compound & system & theory & remark & result \\
\hline
hydroxylated low-cristobalite SiO$_{2}$(101) with 4.9 non-geminal silanols per nm² & etch step (*O)2SiF2 + HF(g) + H2O(g) → (*O)SiF3 + *OH + H2O(g) (HF breaking the Si-O back bond, with H2O as the proton's relay; once the site has reacted with 1 HF), 1.63 nm² cell & r2SCAN+rVV10 & this method missed its lab check on barriers; the saddle may be that of another motion & barrier height measured from the adsorbed state 0.79 eV; E$_{TS}$ relative to the separated reactants -0.53 eV; E$_{TS}$ − E$_{products}$(ads) 0.54 eV; overall activation barrier including product desorption (maximum energy increase from any state to a subsequent one) 0.90 eV \\
Si(100)-(2×1):H with one H per dimer atom & reaction Ru(PhEt)(Et-chd) → Ru(PhEt)* + Et-chd (Ru(PhEt)(Et-chd) = (1-ethyl-1,4-cyclohexadiene)(ethylbenzene)ruthenium), 1.18 nm² cell & rev-vdW-DF2//r2SCAN+rVV10 & r2SCAN+rVV10 missed its lab check on barriers; a lower path may exist; from a constrained structure, not a true saddle & barrier height measured from the adsorbed state 0.47 eV; apparent activation energy relative to the separated reactants -0.15 eV \\